Simulation summary

amorphous Ga-Zn oxide (Ga:Zn = 2:1), O atom (bonded to 3 Ga; 3.38 Å from the defect) at interstitial H (charge +1; as a hydroxyl; nearest metals Zn at 2.3 Å, Ga at 2.4 Å, Zn at 2.8 Å, Ga at 3.0 Å and Ga at 3.1 Å) / HSE06 on r2SCAN geometries (remark: such values missed their lab check; a learned potential made the glass) / nuclear quadrupole coupling constant C_Q of ¹⁷O: 6.59 MHz